[r2SCAN+rVV10] bare alpha-Al2O3 (0001), S atom (bonded to 2 C) of intact adsorbed thiophene, coverage = 0.73/nm2: d_min(S–C) = 1.70 Å, longest S-C bond distance = 1.71 Å, vertical position with respect to the top non-H surface atom prior to adsorption = 3.0 Å